r2SCAN+rVV10 gives GaTeCl (Pnnm, no. 58) (T/K = 300) a cutoff frequency for 50% of the phonon heat transport of 36 cm⁻¹ and a cutoff frequency for 90% of the phonon heat transport of 88 cm⁻¹.

r2SCAN+rVV10 and r2SCAN gives Ca4SnTe5 (I4/mmm, no. 139) a strongest infrared line wavenumber of 10 cm⁻¹, an absolute infrared intensity of the most intense band of 1454 km/mol, a total intensity of the IR-active modes of 3898 km/mol and a maximum polar-mode LO frequency ωLO of 215 cm⁻¹.

HSE06 + SOC gives mobile electrons in Ba3AsN (P6_3/mmc, no. 194) a Seebeck coefficient at 900 K and a carrier concentration of 1e+18 cm⁻³ of -624 μV/K, a Seebeck coefficient at 900 K and a carrier concentration of 1e+19 cm⁻³ of -427 μV/K, a Seebeck coefficient at 900 K and a carrier concentration of 1e+20 cm⁻³ of -241 μV/K and a Seebeck coefficient at 900 K and a carrier concentration of 1e+21 cm⁻³ of -116 μV/K.

r2SCAN+U gives NiFeTeO6 (P4_2nm, no. 102) (T/K = 300) a lattice contribution to the thermal conductivity along a within one grain of size 100 nm of 8.2 W m⁻¹ K⁻¹, a lattice thermal conductivity κL of an individual 100 nm crystallite along the b axis of 8.2 W m⁻¹ K⁻¹ and a c-axis lattice thermal conductivity of a single 100 nm grain of 8.9 W m⁻¹ K⁻¹.

r2SCAN and r2SCAN+rVV10 predicts that ordered SrSe0.8S0.2 (I4/mmm, no. 139) has a maximum polar-mode LO frequency ωLO of 259 cm⁻¹.

Measurements on Se (P3121) find an electronic permittivity of 7 (gray (trigonal), in the basal plane, high frequency), a refractive index of 2.79 (trigonal, single crystal, at 1060 nm, in the basal plane, 296 K) and a size of the birefringence of 1.04 (trigonal). r2SCAN and r2SCAN+rVV10 predicts that t-Se has an ε∞ of 10.7, a lattice contribution to the static dielectric constant of 1.13, a refractive index n of 3.27, a refractive index anisotropy (Δn) of 0.775, a R (below Eg) of 0.282 and a high-frequency polarizability α∞ of 4.90 Å³ per formula unit.

r2SCAN + SOC predicts that mobile electrons in Sr2ZnP2 (Cmc2_1, no. 36) has a Seebeck coefficient at 900 K and a carrier concentration of 1e+18 cm⁻³ of -595 μV/K, a Seebeck coefficient at 900 K and a carrier concentration of 1e+19 cm⁻³ of -400 μV/K, a Seebeck coefficient at 900 K and a carrier concentration of 1e+20 cm⁻³ of -215 μV/K and a Seebeck coefficient at 900 K and a carrier concentration of 1e+21 cm⁻³ of -89 μV/K.

r2SCAN+U gives Bi2ZnFeO6 (R3, no. 146) a mean on-site interatomic force constant (IFC) for Bi of 188 N/m, a mean on-site interatomic force constant (IFC) for Zn of 120 N/m, a mean on-site interatomic force constant (IFC) for Fe of 225 N/m and a mean on-site interatomic force constant (IFC) for O of 132 N/m.

r2SCAN + SOC predicts that mobile electrons in alpha-NdB3O6 has a Seebeck coefficient at 600 K and a carrier concentration of 1e+18 cm⁻³ of -770 μV/K, a Seebeck coefficient at 600 K and a carrier concentration of 1e+19 cm⁻³ of -571 μV/K, a Seebeck coefficient at 600 K and a carrier concentration of 1e+20 cm⁻³ of -373 μV/K and a Seebeck coefficient at 600 K and a carrier concentration of 1e+21 cm⁻³ of -174 μV/K.

DFT-r2SCAN predicts that RbOH·H2O (Cmc2_1, no. 36) has a one-dimensional rms displacement of Rb atoms at 298 K of 0.155 Å, a one-dimensional rms displacement of O atoms at 298 K of 0.171 Å and a one-dimensional rms displacement of H atoms at 298 K of 0.190 Å.

HSE06 + SOC gives CdZnSi2As4 (I-4, no. 82) a Seebeck coefficient α at 900 K without doping of -407 μV/K.

r2SCAN+U gives Mg2InWO6 (P1, no. 1) a first moment of the normalized magnesium partial phonon density of states of 325 cm⁻¹, a first moment of the normalized indium partial phonon density of states of 174 cm⁻¹, a first moment of the normalized tungsten partial phonon density of states of 184 cm⁻¹ and a first moment of the normalized oxygen partial phonon density of states of 448 cm⁻¹.

DFT-r2SCAN gives NaTiVS4 (Cm) a phonon band centre of 216 cm⁻¹, a Debye temperature from the mean phonon frequency of 414 K, a maximum phonon gap of 0 cm⁻¹, a ZPVE of 40.1 meV atom⁻¹ and a heat capacity per unit mass at constant volume and 298 K of 0.631 J/(g K).

r2SCAN+rVV10 gives Rb3FeS3 (P21/c) (remark: without LO-TO splitting) a highest phonon wavenumber at q = 0 (without LO–TO splitting) of 361 cm⁻¹.

r2SCAN+rVV10 gives BaYAgTe2S (Cmcm, no. 63) (T/K = 600) a κL along a of 1.2 W m⁻¹ K⁻¹, a lattice thermal conductivity along the b axis of 0.78 W m⁻¹ K⁻¹ and a LTC along the c-axis of 0.94 W m⁻¹ K⁻¹.

r2SCAN+U gives ZnV2O4 (I4_1/a, no. 88) (T/K = 600) a κL along a of 11 W m⁻¹ K⁻¹, a lattice thermal conductivity along the b axis of 11 W m⁻¹ K⁻¹ and a LTC along the c-axis of 12 W m⁻¹ K⁻¹.